DFT results

Compound & Symmetry & System & Theory & Remark & Result \\
\hline
orthorhombic Ni$_4$Hf$_3$Si$_4$ & Immm & neutral Ni vacancy defect, supercell size: 33 atoms & r2SCAN & - & D(E) averaged from about 0.4 eV below to about 0.4 eV above E$_F$ 0.371 states/eV per atom \\
fcc Fe & Fm$\bar{3}$m & Sb on a lattice site, 1 of 27 replaced & r2SCAN & - & D(E) averaged from about 0.4 eV below to about 0.4 eV above E$_F$ 0.847 states/eV per atom; spin polarisation in the vicinity of the Fermi level -67.62 %; total spin magnetic moment of the cell 72.5 Bohr magnetons; maximum spin magnetic moment on a single atom 2.941 Bohr magnetons \\
Ti4CoCu3 & I4mm & neutral Ti-on-Cu antisite (next to 4 Co, 4 Cu and 6 Ti), 32-atom cell & r2SCAN & - & D(E) averaged from about 0.4 eV below to about 0.4 eV above E$_F$ 0.920 states/eV per atom \\
orthorhombic Zr$_4$C$_3$O & Cmmm & - & HSE06 & - & D(E) averaged from about 0.4 eV below to about 0.4 eV above E$_F$ 0.211 states/eV per atom; modulus of rigidity (Hill average) 172.2 GPa; VRH-averaged elastic modulus E 414.9 GPa; Poisson's ratio (Voigt–Reuss–Hill average) 0.205; longitudinal sound velocity v$_l$ (polycrystalline) 8.235 km s⁻¹; transverse acoustic velocity v$_T$ in polycrystalline form 5.017 km s⁻¹ \\
D022 NbAl3 & I4/mmm & - & r2SCAN & - & D(E) averaged from about 0.4 eV below to about 0.4 eV above E$_F$ 0.163 states/eV per atom \\
La4PoTe3 & Pm-3m & neutral La vacancy (next to 6 Te), 32-atom cell & PBEsol & - & D(E) averaged from about 0.4 eV below to about 0.4 eV above E$_F$ 0.660 states/eV per atom \\
tetragonal Cu$_6$CaAs$_2$ & P4/mmm & neutral antisite As on the Cu sublattice (12-fold site), supercell size: 36 atoms & r2SCAN+D4 & - & D(E) averaged from about 0.4 eV below to about 0.4 eV above E$_F$ 0.288 states/eV per atom \\
tetragonal Nb$_7$Ta & I4/mmm & - & PBEsol & - & D(E) averaged from about 0.4 eV below to about 0.4 eV above E$_F$ 1.390 states/eV per atom \\
orthorhombic AlZn$_3$Y$_4$ & Pmmm & neutral C in an interstitial position, supercell size: 32 atoms & HSE06 & - & D(E) averaged from about 0.4 eV below to about 0.4 eV above E$_F$ 0.580 states/eV per atom \\
Sc2GeS & R-3m & - & r2SCAN & - & D(E) averaged from about 0.4 eV below to about 0.4 eV above E$_F$ 0.259 states/eV per atom \\
orthorhombic Y$_3$PSb$_2$ & Fmmm & - & AM05 & - & D(E) averaged from about 0.4 eV below to about 0.4 eV above E$_F$ 0.140 states/eV per atom \\
tetragonal In$_2$Sc$_4$O & I4/mmm & neutral antisite Sc on the In sublattice, supercell size: 35 atoms & PBEsol & - & D(E) averaged from about 0.4 eV below to about 0.4 eV above E$_F$ 0.716 states/eV per atom \\
hexagonal Ir$_3$HfCa$_2$ & P6$_3$/mmc & neutral antisite Hf on the Ir sublattice, supercell size: 36 atoms & r2SCAN & - & D(E) averaged from about 0.4 eV below to about 0.4 eV above E$_F$ 0.593 states/eV per atom \\
monoclinic Sc$_6$As$_2$SeS & Pm & - & r2SCAN+rVV10 & - & D(E) averaged from about 0.4 eV below to about 0.4 eV above E$_F$ 0.619 states/eV per atom \\
NbWMo2Te8 & P-6m2 & Bi substituting for Te (site 1 of 4), 1 in 32 & r2SCAN+rVV10 & doubtful: the cells may differ in a second way, such as a distortion that only some of them made, so their differences needn't come from the stated change & D(E) averaged from about 0.4 eV below to about 0.4 eV above E$_F$ 0.363 states/eV per atom \\
tetragonal Y$_5$BSe$_4$ & I4/m & neutral antisite Se on the B sublattice, supercell size: 40 atoms & optB88-vdW & - & D(E) averaged from about 0.4 eV below to about 0.4 eV above E$_F$ 0.382 states/eV per atom \\
orthorhombic TiZrN & Pmmn & Hf on the Zr site, 25% Hf doping & r2SCAN+SOC & - & D(E) averaged from about 0.4 eV below to about 0.4 eV above E$_F$ 0.647 states/eV per atom \\
triclinic Au$_3$LaGe & P1 & Sb on the Ge site, 1 of 7 replaced & optPBE-vdW & - & D(E) averaged from about 0.4 eV below to about 0.4 eV above E$_F$ 0.453 states/eV per atom \\
tetragonal FeLaSi$_3$ & I4mm & neutral Fe self-interstitial, supercell size: 25 atoms & PBEsol & doubtful: the average over energy may be far from the value at the Fermi level itself, and can even change the other way & D(E) averaged from about 0.4 eV below to about 0.4 eV above E$_F$ 0.481 states/eV per atom \\
monoclinic TaZr$_7$C$_4$N$_4$ & Pm & - & optB86b-vdW & - & D(E) averaged from about 0.4 eV below to about 0.4 eV above E$_F$ 0.322 states/eV per atom \\
cubic V$_6$TeSe & Pm$\bar{3}$ & - & WC & - & D(E) averaged from about 0.4 eV below to about 0.4 eV above E$_F$ 0.656 states/eV per atom; modulus of rigidity (Hill average) 103.8 GPa; VRH-averaged elastic modulus E 262.7 GPa; largest normal-mode wavenumber at the simulation cell's Brillouin-zone center 297.1 cm^-1; Poisson's ratio (Voigt–Reuss–Hill average) 0.265; longitudinal sound velocity v$_l$ (polycrystalline) 6.499 km s⁻¹ \\
monoclinic WVTiSi$_6$ & P2 & neutral W vacancy defect, supercell size: 36 atoms & r2SCAN & - & D(E) averaged from about 0.4 eV below to about 0.4 eV above E$_F$ 0.333 states/eV per atom \\
orthorhombic Cu$_5$Pd & Cmmm & - & HSE06 & - & D(E) averaged from about 0.4 eV below to about 0.4 eV above E$_F$ 0.222 states/eV per atom \\
tetragonal RhPd$_3$Y$_2$Ge$_4$ & P$\bar{4}$m2 & neutral Pd vacancy defect (5-fold site), supercell size: 40 atoms & r2SCAN+D3(BJ)-ATM & - & D(E) averaged from about 0.4 eV below to about 0.4 eV above E$_F$ 0.468 states/eV per atom \\
trigonal W$_3$Ta$_3$C$_2$N$_4$ & P3m1 & - & LDA & - & D(E) averaged from about 0.4 eV below to about 0.4 eV above E$_F$ 0.177 states/eV per atom \\
trigonal Bi$_2$Hf$_4$AsP & P$\bar{3}$m1 & neutral P self-interstitial, supercell size: 32 atoms & LAK & - & D(E) averaged from about 0.4 eV below to about 0.4 eV above E$_F$ 0.320 states/eV per atom \\
TaPdZn2 & P4/mmm & - & PBEsol & - & D(E) averaged from about 0.4 eV below to about 0.4 eV above E$_F$ 0.431 states/eV per atom \\
rhombohedral Zn$_7$Nb$_6$ & R$\bar{3}$m & Ta on the Nb site (15-fold site), 1 of 24 replaced & HSE06 & - & D(E) averaged from about 0.4 eV below to about 0.4 eV above E$_F$ 0.433 states/eV per atom \\
tetragonal Ni$_2$CoCrS$_4$ & P$\bar{4}$2m & - & PBEsol & - & D(E) averaged from about 0.4 eV below to about 0.4 eV above E$_F$ 0.735 states/eV per atom; spin polarisation in the vicinity of the Fermi level -8.83 %; maximum spin magnetic moment on a single atom 1.064 Bohr magnetons; ΔH$_{mix}$ relative to CrNi$_3$S$_4$ (P$\bar{4}$3m) and CrCo$_3$S$_4$ (P$\bar{4}$3m) -0.147 meV/atom \\
hexagonal Sc$_3$O & P6$_3$/mcm & neutral Sc self-interstitial, supercell size: 24 atoms & LDA & - & D(E) averaged from about 0.4 eV below to about 0.4 eV above E$_F$ 1.020 states/eV per atom \\
orthorhombic Al$_4$CuRh$_3$ & Pmmm & neutral Al vacancy defect (next to 8 Rh), supercell size: 32 atoms & HSE06 & - & D(E) averaged from about 0.4 eV below to about 0.4 eV above E$_F$ 0.301 states/eV per atom \\
tetragonal Ni$_6$RhFe & P4/mmm & neutral Fe vacancy defect, supercell size: 32 atoms & r2SCAN & - & D(E) averaged from about 0.4 eV below to about 0.4 eV above E$_F$ 0.974 states/eV per atom; spin polarisation in the vicinity of the Fermi level -68.44 %; total spin magnetic moment of the cell 32.11 Bohr magnetons; maximum spin magnetic moment on a single atom 3.219 Bohr magnetons \\